Calculations on oxygen interstitial near the heterointerface of an amorphous HfO2 film on amorphous Al2O3 (site in a-Al2O3 at 1.5 Å from interface no. 1, bound to 2 O in the +2 state and to 2 Al plus 1 Hf in the -2 state) with HSE06 (remark: one site in one model; not converged with the cell's size; this method missed its lab check) yield a transition level above valence band of amorphous HfO2 (0/-2) of 2.01 eV, a transition level below conduction band of amorphous HfO2 (0/-2) of 3.55 eV, a transition level above valence band of amorphous Al2O3 (0/-2) of 2.10 eV and a transition level below conduction band of amorphous Al2O3 (0/-2) of 3.34 eV.

With TASK, we obtain for N_O near the a-HfO2/a-SiO2 interface (site in the amorphous HfO2 film, 1.3 Å off interface 1, CN = 3 (Hf)) (remark: one site in one model; a metastable level in HSE06; includes a wider rearrangement of the stack; not converged with the cell's size; the same calculation in HSE06 missed its lab check) a transition level above valence band of amorphous HfO2 (+2/+1) of 1.92 eV and a transition level above valence band of amorphous HfO2 (+1/0) of 1.00 eV.